the gas-phase ion-pair formation e⁻ + PMe2(OtBu) → PMe2⁻ + OtBu⁺ (rearranged) + e⁻ was studied in PBE0-D3(BJ)//ωB97X-D3(BJ) (remark: not checked against measurements), where its Eth (thermochemical, 0 K) equals 8.90 eV.

the gas-phase dissociative ionization e⁻ + ZrCp(OH)3 → ZrCp(OH)2 + OH⁺ + 2 e⁻ was studied in ωB97M-V//ωB97X-D3(BJ) (remark: not checked against measurements), where its Eth (thermochemical, 0 K) equals 18.01 eV.

Within ωB97M-V//ωB97X-D3(BJ), the gas-phase dissociative electron attachment e⁻ + AlMe(OH)2 → Al(OH)2 + CH3⁻ (remark: not checked against measurements) is found to have an Eth (thermochemical, 0 K) of 3.65 eV.

the gas-phase dissociative electron attachment e⁻ + PH2(NMe2) → PH(NMe2) + H⁻ was studied in r2SCAN-D4//ωB97X-D3(BJ) (remark: not checked against measurements), where its Eth (thermochemical, 0 K) equals 2.30 eV.

Within PBE0-D3(BJ)//ωB97X-D3(BJ), the gas-phase dissociative ionization e⁻ + RhCp(CO)(NCMe) → Rh(CO)(NCMe) + Cp⁺ + 2 e⁻ (NCMe: acetonitrile) (remark: not checked against measurements) is found to have an Eth (thermochemical, 0 K) of 11.21 eV.

Within B2GP-PLYP-D3(BJ)//ωB97X-D3(BJ), CHF2⁻ formation through loss of neutral CHF in DEA to gaseous CHF2CHF (parent molecule: 1,2,2-trifluoroethyl radical) (remark: not checked against measurements) is found to have an Eth (thermochemical, 0 K) of 3.19 eV.

Within r2SCAN-D4//ωB97X-D3(BJ), the SH⁺ + Y(SH) + 2e⁻ fragmentation channel of gas-phase Y(SH)2 under electron impact (remark: not checked against measurements) is found to have an Eth (thermochemical, 0 K) of 14.32 eV.

Within PBE0-D3(BJ)//ωB97X-D3(BJ), the gas-phase dissociative ionization e⁻ + tBu-dad → (CH3)3CNCHCNC(CH3)3⁺ + H + 2 e⁻ (parent molecule: 1,4-di-tert-butyl-1,4-diazabutadiene) is found to have an Eth (thermochemical, 0 K) of 9.52 eV.

Within r2SCAN-D4//ωB97X-D3(BJ), the gas-phase dissociative ionization e⁻ + InMe2(NHtBu) → InMe2⁺ + NHtBu + 2 e⁻ (remark: not checked against measurements) is found to have an Eth (thermochemical, 0 K) of 8.65 eV.

the gas-phase dissociative electron attachment e⁻ + AlCl2(NMe2) → AlCl(NMe2)⁻ + Cl was studied in r2SCAN-D4//ωB97X-D3(BJ) (remark: not checked against measurements), where its Eth (thermochemical, 0 K) equals 3.45 eV.

Within r2SCAN-D4//ωB97X-D3(BJ), the gas-phase ion-pair formation e⁻ + ReO2(NMe2) → ReO(NMe2)⁺ + O⁻ + e⁻ (remark: not checked against measurements) is found to have an Eth (thermochemical, 0 K) of 13.16 eV.

the gas-phase ion-pair formation e⁻ + Al2Me6 → AlMe3⁺ + AlMe3⁻ + e⁻ was studied in r2SCAN-D4//ωB97X-D3(BJ) (remark: not checked against measurements), where its Eth (thermochemical, 0 K) equals 9.57 eV.

the gas-phase dissociative ionization e⁻ + Sn(O)Me → SnO⁺ + CH3 + 2 e⁻ was studied in B2GP-PLYP-D3(BJ)//ωB97X-D3(BJ) (remark: not checked against measurements), where its Eth (thermochemical, 0 K) equals 9.96 eV.

ion-pair production in the gas phase (e + C2F5CN → CF3⁺ + CF2CN⁻ + e) (parent molecule: pentafluoropropionitrile) was studied in B2GP-PLYP-D3(BJ)//ωB97X-D3(BJ) (remark: not checked against measurements), where its Eth (thermochemical, 0 K) equals 10.77 eV.

Within ωB97M-V//ωB97X-D3(BJ), the gas-phase electron-impact dissociative ionization RuI2(CO)2 + e⁻ → I⁺ + RuI(CO)2 + 2e⁻ (remark: not checked against measurements; includes a large, rough spin-orbit shift) is found to have an Eth (thermochemical, 0 K) of 12.23 eV.

Within r2SCAN-D4//ωB97X-D3(BJ), the gas-phase dissociative ionization e⁻ + MgCl(NEt2) → MgCl⁺ + NEt2 + 2 e⁻ (remark: not checked against measurements) is found to have an Eth (thermochemical, 0 K) of 10.54 eV.

Within PBE0-D3(BJ)//ωB97X-D3(BJ), the gas-phase dissociative electron attachment e⁻ + Si(NMe2)3(OiPr) → Si(NMe2)3 + OiPr⁻ (remark: not checked against measurements) is found to have an Eth (thermochemical, 0 K) of 3.35 eV.

Within CCSD(T)//ωB97X-D3(BJ), the gas-phase dissociative ionization e⁻ + C2Cl4 → CCl2CCl + Cl⁺ + 2 e⁻ (parent molecule: tetrachloroethylene) is found to have an Eth (thermochemical, 0 K) of 16.69 eV.

the gas-phase DEA reaction MoH2F + e⁻ → MoHF + H⁻ was studied in r2SCAN-D4//ωB97X-D3(BJ) (remark: not checked against measurements), where its Eth (thermochemical, 0 K) equals 1.89 eV.

the gas-phase ion-pair formation e⁻ + SnMe3(NCO) → SnMe3⁺ + NCO⁻ + e⁻ was studied in PBE0-D3(BJ)//ωB97X-D3(BJ) (remark: not checked against measurements), where its Eth (thermochemical, 0 K) equals 7.02 eV.

Within CCSD(T)//ωB97X-D3(BJ), the gas-phase electron-impact dissociative ionization CO + e⁻ → O⁺ + C + 2e⁻ (remark: not checked against measurements) is found to have an Eth (thermochemical, 0 K) of 24.50 eV.

the gas-phase dissociative electron attachment e⁻ + Rh(NH2)(chd) → Rh(chd)⁻ + NH2 (chd: 1,3-cyclohexadiene) was studied in PBE0-D3(BJ)//ωB97X-D3(BJ) (remark: not checked against measurements), where its Eth (thermochemical, 0 K) equals 3.04 eV.

Within r2SCAN-D4//ωB97X-D3(BJ), the gas-phase dissociative electron attachment e⁻ + CF3CH2OH → CF3CH2 + OH⁻ (parent molecule: 2,2,2-trifluoroethanol) (remark: not checked against measurements) is found to have an Eth (thermochemical, 0 K) of 2.13 eV.

Within r2SCAN-D4//ωB97X-D3(BJ), the gas-phase dissociative electron attachment e⁻ + SnCl3(SMe) → SnCl2(SMe) + Cl⁻ (remark: not checked against measurements) is found to have an Eth (thermochemical, 0 K) of -0.10 eV.

Within B2GP-PLYP-D3(BJ)//ωB97X-D3(BJ), dissociative electron capture by Rh(O2CH) in the gas phase to form Rh⁻ and O2CH (remark: not checked against measurements; an atom's spin-orbit lowering may be too small) is found to have an Eth (thermochemical, 0 K) of 2.85 eV.

Within ωB97M-V//ωB97X-D3(BJ), the electron-impact fragmentation of RhCl(PF3)2 gas into the cation Rh(PF3)2⁺ and the atomic anion Cl⁻ (remark: not checked against measurements) is found to have an Eth (thermochemical, 0 K) of 7.56 eV.

the gas-phase electron-impact dissociative ionization MoCl2I + e⁻ → I⁺ + MoCl2 + 2e⁻ was studied in CCSD(T)//ωB97X-D3(BJ) (remark: not checked against measurements; includes a large, rough spin-orbit shift), where its Eth (thermochemical, 0 K) equals 12.86 eV.

the gas-phase dissociative electron attachment e⁻ + MoCl(PMe3)2 → Mo(PMe3)2⁻ + Cl was studied in PBE0-D3(BJ)//ωB97X-D3(BJ) (remark: not checked against measurements; a ground state's spin is unsure), where its Eth (thermochemical, 0 K) equals 5.03 eV.

Within ωB97M-V//ωB97X-D3(BJ), the gas-phase ion-pair formation e⁻ + W(CO)4(NCMe) → W(CO)3(NCMe)⁻ + CO⁺ + e⁻ (NCMe: acetonitrile) (remark: not checked against measurements) is found to have an Eth (thermochemical, 0 K) of 14.42 eV.

the AsH3⁺ + GaCl + 2e⁻ fragmentation channel of gas-phase GaCl(AsH3) under electron impact was studied in PBE0-D3(BJ)//ωB97X-D3(BJ) (remark: not checked against measurements), where its Eth (thermochemical, 0 K) equals 9.85 eV.

Within B2GP-PLYP-D3(BJ)//ωB97X-D3(BJ), the gas-phase DEA reaction BCl2Br + e⁻ → BClBr + Cl⁻ (remark: not checked against measurements) is found to have an Eth (thermochemical, 0 K) of 1.47 eV.

the gas-phase ion-pair formation e⁻ + Htriaz → triaz⁺ + H⁻ + e⁻ (parent molecule: 1,3-diisopropyltriazene, triaz: the neutral radical of the 1,3-diisopropyltriazenido ligand) was studied in ωB97M-V//ωB97X-D3(BJ) (remark: not checked against measurements), where its Eth (thermochemical, 0 K) equals 9.74 eV.